Simulation summary

According to PW91, rhombohedral ordered Ge0.25Si0.75 (11-20) (space group R3m) (3.9 Å film, hydrogen-capped) (remark: doubtful: it includes the strain energy of another functional's geometry) has a surface energy relative to the bulk and H2 molecules of 0.153 J/m². At the DFT (PBE) level, the (001) surface of B20 NiSi (space group P213) (4.5 Å film) shows a work function of 4.84 eV. In experiments on NiSi (Pnma), the work function is 4.82 eV. At the DFT (PBEsol) level, a neutral Si-on-Ge antisite in GeSi9 (space group R3m) (40-atom cell) shows a theoretical widest gap near the Fermi level of 0.441 eV and a theoretical gap between filled and empty levels of 0.441 eV. At the DFT (PBEsol) level, Fe substituting for Cu in MgCuAl2 (space group Cmcm) (1 in 8) shows a density of states within about 0.4 eV of the Fermi level of 0.362 states/eV per atom. At the PBE+D3(BJ) level, a two-dimensional crystal of monoclinic titanium molybdenum sulfide (TiMoS4) (space group Pm) (1 layer) shows a work function of 6.12 eV. According to DFT (PBEsol), Sb incorporated on the Si sublattice (Sb_{Si}) (next to 4 Si) in hexagonal ordered Sn0.25Si0.75 (space group P-6m2) (1 in 24) (remark: doubtful: it includes the strain energy of another functional's geometry) has a substitution energy of 0.49 eV. According to DFT (r2SCAN), the (11-20) surface of FeCoNi (space group P3m1) (6.2 Å film) has a net moment of 1.84 μB per atom. At the rev-vdW-DF2 level, the (100) surface of CaYAgGe (space group C2/m) (5.5 Å film) shows a work function of 3.01 eV.